{"formula": "amorphous Al2O3", "case": "one He atom, at one cell's lowest site, centred 2.34 Å from the nearest atom of the undisturbed glass, closest contact He to Al 2.36 Å, at rest", "xc": "r²SCAN+rVV10", "remark": "a learned potential made the glass", "net charge on the He atom by Bader partitioning [e]": -0.03, "maximum host-atom displacement [angstrom]": 0.04, "glass strain energy [eV]": 0.01}
{"formula": "clean Pt(111)", "case": "one impact of a neutral 6.8 eV Xe atom, incidence angle 30° from the surface normal, impact parameters 0.92 and 1.86 Å to two top-layer Pt atoms, slab at 0 K, depth measured from the topmost host atom, positive inward", "xc": "r²SCAN molecular dynamics", "remark": "one trajectory, not a mean", "slab kinetic energy at 1.3 fs [eV]": 0.00, "slab kinetic energy at 24.1 fs [eV]": 0.00, "slab kinetic energy at 44.5 fs [eV]": 0.00, "slab kinetic energy at 65.2 fs [eV]": 0.00, "slab kinetic energy at 86.9 fs [eV]": 0.07, "slab kinetic energy at 113.9 fs [eV]": 1.20}
{"formula": "a-GaZnO (Ga:Zn = 5:1)", "case": "O atom (neighbours Ga at 1.88 Å (which has 4 O), Ga at 1.89 Å (3 O), Ga at 1.95 Å (5 O); 3.02 Å from the defect) at an O vacancy (charge +1; the missing O was bonded to 2 Ga and 1 Zn; nearest metals Ga at 1.9 Å, Ga at 2.0 Å, Zn at 2.5 Å, Ga at 3.0 Å and Ga at 3.2 Å)", "xc": "HSE06 on r²SCAN geometries", "remark": "not checked against measurements; a learned potential made the glass; this form is never the stable one in HSE06", "one-third of the trace of the ¹⁷O hyperfine tensor [MHz]": -67.7, "principal ¹⁷O hyperfine coupling constant of smallest magnitude [MHz]": -59.0, "¹⁷O hyperfine coupling Ayy (intermediate-magnitude principal value) [MHz]": -59.3, "¹⁷O hyperfine tensor eigenvalue of greatest magnitude [MHz]": -84.8}
{"formula": "the gas-phase silylation SiH2Cl2 + Si2Cl6 → SiHCl2SiCl3 + SiHCl3", "xc": "PW6B95-D3(BJ)//ωB97X-D3(BJ)", "remark": "not checked against measurements", "ΔH of reaction at 298 K [kJ/mol]": 1.1}
{"formula": "gas-phase reaction Si(nBu)Cl3 → SiCl3 + nBu", "xc": "r²SCAN-D4//PBE0-D3(BJ)", "BDE_298 [kJ/mol]": 346.2}
{"formula": "clean InP(110) slab", "case": "surface In atom (bonded to 3 P, and to S of the adsorbate; 0.4 Å below the adsorbate-free surface's top heavy atom) beside intact adsorbed EtSH, adsorption density 0.68 nm⁻²", "xc": "HSE06 ΔSCF on r²SCAN+rVV10 geometries", "remark": "its lab check passed, but had no case like this; its calibration, in a metal, may not carry over", "EB(In 3d5/2) (adsorbate-free surface E_vac = 0, calibrated to one experimental line) [eV]": 449.28}
{"formula": "cassiterite (SnO₂)", "case": "F-vacancy pair (F_O–Vac_Sn), charge -2, spin 1/2, about C1 symmetry, nucleus: Sn with 6 O at 1.97 to 2.10 Å, 5.05 Å from the atom with the most spin", "xc": "DD-PBE0 on HSE06 geometries", "remark": "the isotropic part lacks core polarization", "isotropic ¹¹⁹Sn hyperfine coupling constant A_iso [MHz]": 12.0, "A_dip(¹¹⁹Sn) (A∥ = A_iso + 2A_dip) [MHz]": -0.87}
{"formula": "gaseous CoCl(CO)3⁺", "case": "quartet, cation of: tricarbonylchlorocobalt", "xc": "ωB97M-V//ωB97X-D3(BJ)", "remark": "a ground state's spin is unsure", "E_elec(S = 1/2) − E_elec(S = 3/2) [eV]": 0.16}